1. Na2Mg2AsSb in P4mm: HSE06 calculated band gap 1.4 eV
2. BiTe2 in P-1, triclinic: rVV10 (remark: without LO-TO splitting) highest zone-center phonon frequency 111 cm⁻¹
3. La2AgP2O in C2/m: optB88-vdW (remark: doubtful: the gap is so narrow that the bands may be inverted) mean electron effective mass 0.33 electron masses
4. CdPb3SnTe5 in R3m, rhombohedral: PET-OMAD-S (machine-learned potential) (remark: without LO-TO splitting) highest zone-center phonon frequency 131 cm⁻¹
5. AlCu2O2ScTe2 in P4mm, tetragonal: HSE06 density of states within about 0.2 eV of the Fermi level 0.136 states/eV per atom
6. Ca3OSi in Imma, orthorhombic: BEEF-vdW formation energy -1.5 eV per atom
7. MgLa3Y2 in P4/mmm, +0.75% uniaxial strain along [110]: r2SCAN (remark: doubtful: it relaxed to a cell whose proportions differ from the given one's by over 8%; without LO-TO splitting) highest zone-center phonon frequency 206 cm⁻¹
8. TaRh2Al in Fm-3m: SCAN volume 15 Å³ per atom
9. NiRhTi6 in Pm-3, cubic: r2SCAN density 6.115 g/cm³, mean distance to the nearest neighbour 2.507 Å, lattice constant a 4.958 Å, mean distance from the Ti site to its 14 nearest neighbours 2.881 Å
10. Ir2PtTi3 in P4/mmm, tetragonal: HISS+SOC calculated band gap 0.0 eV
11. fluorite-type SrCl2 in Fm-3m, -1.6% uniaxial strain along [110]: r2SCAN calculated smallest direct gap 5.977 eV [experiment: unstrained SrCl2 (Fm-3m): band gap 7.5 eV]
12. oxygen in P4_2/mnm, tetragonal: r2SCAN+D3(BJ) net magnetic moment 1.0 μB per atom